Crystal & Space group & Case & Method & Formation energy [eV] \\
\hline
BiLaSe & P4/nmm & point defect v_La[0], La-rich limit & r2SCAN & 6.0 \\
MoTe₆O₆F₃₀ & P1̄ & point defect v_Te[0], Te-rich limit & r2SCAN+rVV10 & 12.0 \\
HgAg₂GeS₄ & I4̄2m & point defect v_Ag[0], Ag-rich limit & r2SCAN & 0.8 \\
AuSrSi₃ & I4mm & point defect v_Sr[0], Sr-rich limit & r2SCAN & 3.2 \\
Al5C3N & P63/mmc & neutral N vacancy, N-rich & r2SCAN & 5.0 \\
GaZn₂AgSe₄ & I4̄2m & point defect v_Ga[0], Ga-rich limit & r2SCAN & 4.0 \\
AlCuGeSe₄ & I4̄ & point defect v_Se[0], Se-rich limit & B3LYP & 1.9 \\
Ni3O4 & Fd-3m & neutral O vacancy, O-rich & r2SCAN & 2.6 \\
UPr₂N₃ & C2/m & point defect v_N[0], N-rich limit & r2SCAN+rVV10 & 4.3 \\
AuNaTe & P6₃/mmc & point defect v_Na[0], Na-rich limit & r2SCAN & 1.8 \\
MoInO₄ & Cmmm & point defect v_O[0], O-rich limit & r2SCAN & 4.4 \\
Pb₂TeO₅ & C2/c & point defect v_O[0], O-rich limit & r2SCAN+rVV10 & 2.1 \\
FeTeSe & P2₁3 & point defect v_Se[0], Se-rich limit & r2SCAN+rVV10 & 3.2 \\
IrLa₃Ge₂ & Pnma & point defect v_La[0], La-rich limit & PBEsol & 3.3 \\
alumotantite (TaAlO₄) & - & point defect v_O[0], O-rich limit & r2SCAN & 7.0 \\
MgInCrO4 & Imma & neutral Cr vacancy, Cr-rich & r2SCAN & 6.9 \\
chalcopyrite AlCuTe₂ & - & point defect v_Cu[0], Cu-rich limit & r2SCAN+rVV10 & 0.2 \\
Ca3InN3 & P63/m & neutral N vacancy, N-rich & r2SCAN & 0.8 \\
BaHf4N6 & C2/m & neutral N vacancy, N-rich & r2SCAN & 2.6 \\
xenotime-type ScAsO₄ & - & point defect v_Sc[0], Sc-rich limit & r2SCAN & 16.1 \\
ZnCuIr & C2/m & point defect v_Cu[0], Cu-rich limit & r2SCAN & 0.7 \\
NiSnB₂O₆ & R3̄ & point defect v_O[0], O-rich limit & r2SCAN & 5.5 \\
BeHg₃S₄ & I4̄2m & point defect v_S[0], S-rich limit & r2SCAN+rVV10 & 1.4 \\
BePd₂Ti & P4/mmm & point defect v_Pd[0], Pd-rich limit & r2SCAN & 2.8 \\